Computed values

Formula	Case	Functional	Remark	Result
Mo(110) (clean surface)	reaction [C4H7O]* + Mo(PhEt)2 → [C4H7O]Mo(PhEt)* + PhEt (Mo(PhEt)2 = bis(ethylbenzene)molybdenum) at a full inhibitor layer of butanal (bound by butanal → C4H7O* + ½ H2; 5.9 per nm²), supercell area of 1.54 nm²	optB88-vdW//r2SCAN+rVV10	not checked against measurements; a product has no bond to the surface, and might desorb; the separated products may be too high	reaction energy between isolated reactants and isolated products 1.60 eV
a-SiO2 with a surface OH coverage of 4.1 per nm²	reaction O-H* + HfCl4 → O-HfCl3* + HCl at a full inhibitor layer of (3-aminopropyl)triethoxysilane (bound by APTES + H* → SiC7H18NO2* + C2H6O; 1.4 per nm²), supercell area of 1.45 nm²	rev-vdW-DF2//r2SCAN+rVV10	not checked against measurements; one patch of a glass that a learned potential made; the slab has a lower form	reaction energy between isolated reactants and isolated products -0.36 eV
CH2CC* → CHCC* + H* on Ru(10-15)	-	optB88-vdW//rev-vdW-DF2	not checked against measurements	reaction energy with each species adsorbed separately 0.21 eV
reaction WO(OH)* + H* → WO* + H2O* on the W(110) surface	-	optB88-vdW//rev-vdW-DF2	this method puts whole depositions too far uphill	reaction energy with each species adsorbed separately 2.09 eV
surface reaction HCN_ads → CH_ads + N_ads on Rh(111) with 2.0 × 10¹⁴ cm⁻² of preadsorbed CN	A = 1.01 nm²	r2SCAN+rVV10//rev-vdW-DF2	not checked against measurements; the slab's lower magnetic state isn't used	reaction energy with each species adsorbed separately -0.82 eV
reaction Ir(hfac)(CO)2* → Ir(CF3C(O)CC(CF3)O)(CO)2* + H* on Ir(211)	hfac: hexafluoroacetylacetonate	rev-vdW-DF2	this method puts whole depositions too far uphill	reaction energy with each species adsorbed separately -0.13 eV
Cu(111) (clean surface)	reaction C4H9S* + H2 → BuSH + H* at a full inhibitor layer of butanethiol (bound by BuSH → C4H9S* + ½ H2; 6.1 per nm²), supercell area of 1.48 nm²	rev-vdW-DF2//r2SCAN+rVV10	r2SCAN+rVV10 missed its lab check on layers' densities and losses	reaction energy before product desorption, relative to the separated reactants 0.73 eV; reaction energy between isolated reactants and isolated products 1.47 eV; energy of the separated products relative to the separated reactants, with surface annealing 1.22 eV; ΔE_des (gaseous product) 0.75 eV